DFT results

r2SCAN gives VAl3 (I4/mmm) (D022 structure, in shear on (001) along [010], other stresses relaxed) a bond distance r_V–Al (bond with the largest elongation, shear strain 0%) of 2.782 Å, a bond distance r_V–Al (bond with the largest elongation, shear strain 1.4%) of 2.804 Å, a bond distance r_V–Al (bond with the largest elongation, shear strain 3.5%) of 2.840 Å, a bond distance r_V–Al (bond with the largest elongation, shear strain 7%) of 2.904 Å, a bond distance r_V–Al (bond with the largest elongation, shear strain 10.5%) of 2.975 Å and a bond distance r_V–Al (bond with the largest elongation, shear strain 14%) of 3.052 Å. r2SCAN+rVV10 on rev-vdW-DF2 geometries gives an ordered monolayer of the carboxylic acid C7HF5O2 (R-COOH → RCOO* + ½ H2, R = pentafluorophenyl) on bare Ni(111) surface (remark: this kind of calculation missed its lab check) a most stable coverage by energy per molecule (among 2.75, 3.21 and 3.85) of 3.85 molecules/nm². LAK on r2SCAN geometries gives bulk AlN (P63mc) in which tin occupies 2.78% of the aluminum positions (impurity density 1.3×10²¹ cm⁻³) (periodic array of neutral dopants, at the undoped r2SCAN lattice, no spin-orbit coupling) (remark: not checked against measurements) a computed mean energy of the majority-spin in-gap impurity band above the valence band maximum of 3.79 eV, a computed lower edge of the majority-spin in-gap impurity band relative to the VBM of 3.62 eV, a computed upper edge of the majority-spin impurity band in the gap, measured from the valence band maximum of 3.86 eV, an electron filling of the in-gap majority-spin dopant band of 100 %, a degree of localisation on Sn of the majority-spin impurity band in the gap of 32 % and a percentage of the dopant-induced majority-spin band in the gap residing on the atoms next to tin of 53 %. HISS gives Sn on Ga's site next to Zn on Ga's site in InGaZnO4 (P2/m) (with its cations ordered, net spin 1 μB at charge +1 and 0 μB at charge 0) (remark: this method missed its lab check) an ε(+1/0) − E_v of 0.71 eV and an E_c − ε(+1/0) of 3.33 eV. r2SCAN gives vacancy-mediated Re diffusion in Ti2N (P42/mnm) (on Ti's site, paired with a vacancy of Ti) (remark: this method missed its lab check) a Q at fixed vacancy concentration of 3.27 eV. r2SCAN predicts that P migration by the interstitial mechanism in Ni3Al (Pm-3m) (on the way P takes a site of Ni and pushes that atom out, at the highest saddle for diffusion in three dimensions, P next to 5 Ni and 2 Al, host Ni displaced off the lattice sites) (remark: run without spin, though r2SCAN would give the crystal moments) has a partial charge on phosphorus from Bader analysis of -0.68 e and a P Bader volume of 13.6 Å³. RPBE//r2SCAN+rVV10 predicts that the reaction Co* + 2 F* + CH4(g) → Co vacancy + CoF(CH3)(g) + HF(g) at a top Co atom (originally bonded to 5 F) on CoF2(110) (1.25 nm² cell) (remark: r2SCAN+rVV10 missed its lab check on which materials etch; its electronic state is in doubt) has an overall energy of reaction per atom etched of 3.32 eV. r2SCAN with semicore states predicts that an O atom (bonded to 1 Ga and 3 Zn at 1.87 to 2.05 Å) in gallium zinc oxide (amorphous, 2 Ga per 1 Zn) (defect-free, quenched sample 4) (remark: such values missed their lab check; a learned potential made the glass; the sign means little, as η is near 1) has an oxygen-17 quadrupolar coupling C_Q of 1.78 MHz. RPBE on rescaled r2SCAN geometries predicts that W2N (I41/amd) (remark: not checked against measurements) has a bulk Sharvin conductance per unit area in the [010] direction at 300 K of 0.883 ×10¹⁵ S/m². r2SCAN+rVV10//rev-vdW-DF2 predicts that Ru(Me-amd)2(CO)2 adsorbed on Ru(10-15) precovered with 1.8 Me-amd per nm² (1.69 nm² cell, Me-amd: N,N'-dimethylacetamidinate) (remark: the same calculation in rev-vdW-DF2 missed its lab check on clean surfaces; an adsorbed state may be short-lived; it binds differently on the clean surface) has an adsorption energy penalty vs. the clean surface (positive = weaker binding) of 1.63 eV. HSE06 predicts that a regular Al-O bond near the interface of Al2O3 on 4H-SiC(0001) (1.3 Å into the amorphous Al2O3 from interface 1, the Si face, (0001), of 4H-SiC against Al2O3, total charge 0, reaction: among the atoms of Al-O + HF, a step that breaks O-H and forms O-H) (remark: one path at one site in one model; not checked against measurements) has a ΔE_rxn of 0.39 eV. HSE06 gives Sc on Hf's site next to interstitial Cu in monoclinic HfO2 (P21/c) (charge -1, spin 1/2, about C1 symmetry, nucleus: Hf with 7 O at 2.08 to 2.26 Å and 1 Cu at 2.68 Å, 2.68 Å from the atom with the most spin) (remark: hardly checked against measurements for such a metal; this charge is never the stable one; the orbital term is left out, and may be large; the isotropic part lacks core polarization) a hafnium-177 hyperfine interaction tensor eigenvalue closest to zero of 4.41 MHz, a ¹⁷⁷Hf principal hyperfine coupling constant (middle by magnitude) of -5.50 MHz and a largest-magnitude principal value of the ¹⁷⁷Hf hyperfine tensor of -7.90 MHz.